Q: What does r²SCAN give for the Co₈Th₃La (1 1 0) surface in P4̄m2?
A: The vacuum work function is 3.41 eV.

Q: What does r²SCAN give for the Cd₅CuPd₆ (1 1 2) surface in Immm?
A: The vacuum work function is 4.28 eV.

Task: estimate the r²SCAN result for the (107) surface of Ni4GaAl2 in I4/mmm (no spin).
Answer: vacuum work function 4.86 eV

Task: estimate the r2SCAN+rVV10 result for the (001) surface of BaSbSe2S in P21/c.
Answer: vacuum work function 4.35 eV

Q: What does r²SCAN give for the (010) surface of Zr3Co in Cmcm?
A: The vacuum work function is 3.79 eV.

Task: estimate the r²SCAN result for the Co₂La (1 0 1) surface in I4₁/amd.
Answer: vacuum work function 2.50 eV

Task: estimate the r²SCAN result for the Co₄Fe₉ (2 1 0) surface in I4/m.
Answer: vacuum work function 4.32 eV

Q: What does r²SCAN give for the Cr₂CN (101̄0) surface in P6₃/mmc?
A: The vacuum work function is 4.35 eV.

Q: What does r²SCAN give for the Co₂Mn₂Si (0001) surface in R3̄m?
A: The vacuum work function is 3.86 eV.

Task: estimate the r²SCAN result for the (110) surface of Ru3Ge7 in Im-3m.
Answer: vacuum work function 4.52 eV

Q: What does r²SCAN give for the (101) surface of NbMnSi in Pnma?
A: The vacuum work function is 4.11 eV.

Q: What does r2SCAN+rVV10 give for the full-Heusler FeCo₂Si (2 1 1) surface?
A: The vacuum work function is 4.38 eV.